- Ga6InYN8 (C2/m, monoclinic): r²SCAN+D3(BJ)-ATM energy of formation -0.3 eV per atom
- NbW2C3 (Immm, orthorhombic): PET-OMAD-S (machine-learned potential) energy of formation -0.1 eV per atom
- ordered W0.6Mo0.4 (Fmmm, orthorhombic): PBEsol longest distance from W to its first shell of neighbours 2.736 Å
- InAu2CoSb (P3m1, trigonal): SevenNet-l3i5 (machine-learned potential) (remark: without LO-TO splitting) top optical phonon 166 cm⁻¹
- Mo2W3Ta (Amm2, orthorhombic), applied [100]–[001] shear of +4.5%: PET-OMat-S (machine-learned potential) energy relative to the unstrained cell 10.50 meV/atom, shear stress 4.694 GPa
- GaRhNb2 (Pmmm, orthorhombic): LDA (remark: doubtful: it includes the strain energy of another functional's geometry) energy of formation -0.4 eV per atom
- Zr2CAl MAX phase (P6_3/mmc, hexagonal): PBE density of states within about 0.2 eV of the Fermi level 0.334 states/eV per atom
- Lu2Ni3B6 (Cmmm): PBE largest spin moment on one atom 0.000 μB